Formula	Symmetry	Case	Theory	Result
Ca3La2Zr3S12	P-62m	(11-21)-oriented surface	DFT (r2SCAN)	surface energy 0.73 J/m2
zircon-type NbBO4	-	-	DFT (r2SCAN)	depth of the self-trapped electron's level 0.58 eV; electron self-trapping energy 0.18 eV; depth of the level of an electron self-trapped on Nb 0.58 eV
BiSbTe3	R3m	-	the study of doping limits (r2SCAN+rVV10, against HSE06's band edges)	n-type doping limit below the conduction-band bottom 0.172 eV; p-type doping limit above the valence-band top -0.22 eV
Rb2TaNiS4	C2/c	(10-1)-oriented surface	r2SCAN+rVV10	surface energy 0.24 J/m2
LaRu2Ge2	I4/mmm	-	DFT (r2SCAN)	shear modulus 66 GPa; Young's modulus 168 GPa
Bi6RuO12	P-1	-	DFT (r2SCAN)	calculated band gap 0.00 eV
Cs2V5O13	I4mm	-	r2SCAN+U	formation energy -2.42 eV/atom
Pm3Si5	Fdd2	-	DFT (r2SCAN)	density 5.49 g/cm³; energy above competing phases 3 meV/atom; states at Fermi level 0.49 per eV per atom
CuZn2GaTe4	I-42m	-	r2SCAN+rVV10	shear modulus 27 GPa; Young's modulus 69 GPa
Bi3SiS6	P-1	(01-2)-oriented surface	r2SCAN+rVV10	semilocal ionisation energy 5.39 eV; semilocal electron affinity 4.26 eV
Ba2GeAs2	P21/c	-	r2SCAN+rVV10	calculated band gap 0.68 eV
Pr3Ni4Ga4	I-43m	(211)-oriented surface	DFT (r2SCAN)	adsorption energy of N by r2SCAN -1.54 eV